α-cristobalite SiO₂ (101) with a trimethylsiloxy grafting density of 2.4 nm⁻² and a surface OH density of 2.4 nm⁻², N atom (in a molecule with no bond to the surface; bonded to 2 C and Zr; one of 3 alike) of intact adsorbed ZrCp(NMe2)3, coverage 0.61 per nm² by r2SCAN on r2SCAN+rVV10 geometries (remark: one of several forms of this termination) => ground-state QTAIM charge of N -1.29 e, QTAIM charge of N in the presence of the core hole, including the hole's charge -1.21 e, Bader electron gain ΔN of the adsorbate in response to core ionization (overestimates the transferred charge) 0.05, peak-to-peak variation of the initial-state nitrogen 1s shift among like atoms 0.21 eV
hydroxylated monoclinic HfO2(-111), with 2.3 terminal OH and 2.3 bridging OH per nm², N atom (in C10H24N3W; bonded to C and W) of the adsorbed product of the step O-H* + W(NtBu)2(NMe2)2 → O-W(NtBu)2(NMe2)* + HNMe2, coverage 0.76 per nm² by r2SCAN on r2SCAN+rVV10 geometries (remark: the product may have lower forms) => ground-state QTAIM charge of N -1.17 e, QTAIM charge of N in the presence of the core hole, including the hole's charge -1.08 e, Bader electron gain ΔN of the adsorbate in response to core ionization (overestimates the transferred charge) 0.29